First-principles data

Within PBEsol on HSE06 geometries, the Pt–As complex (Pt_Si–As_Si) in diamond cubic Si (charge -1, spin 1, about C3v symmetry, nucleus: Si with 4 Si at 2.35 to 2.36 Å, 5.99 Å from the atom with the most spin, mean of 3 alike) (remark: the ground state is unsure; sensitive to the k-mesh) is found to have a net spin on the atom (in its Voronoi cell) of 0.012 electrons.